DFT results

Q: What does SCAN give for MgAl₂CGe (space group No. 156) (at 6 GPa)?
A: The N(E) within ~0.2 eV of E_F is 0.133 states/eV per atom.

Q: What does LDA give for ZrTiGe₂Si₂ (space group No. 5)?
A: The calculated energy band gap is 0.00 eV.

Q: What does revTPSS give for Cu₂ZnPbO₄ (space group No. 164)?
A: The net magnetic moment μ is 0.10 μB/atom.

Q: What does SevenNet-l3i5 (machine-learned potential) give for La₂ZnSnO₆ (space group No. 148)?
A: The average volume per atom is 13.5 Å³/atom.

Task: estimate the PBEsol result for HfTa₂C₃ (space group No. 164) (-1.5% uniaxial strain along [1-100]).
Answer: average lateral strain 0.367 %

Q: What does PBEsol give for SbAlPAs (space group No. 156)?
A: The frequency of the lowest Γ-point optical mode (negative values denote imaginary frequencies) is 35.83 cm^-1.

Task: estimate the GFN1-xTB (tight binding) result for SnGeC8 (space group R3m).
Answer: frequency of the lowest Γ-point optical mode (negative values denote imaginary frequencies) 79.51 cm^-1

Task: estimate the PBE+D3(BJ) result for WSeTe (space group P-6m2) (+0.75% biaxial strain in the (0001) plane).
Answer: m_e* 0.45 mₑ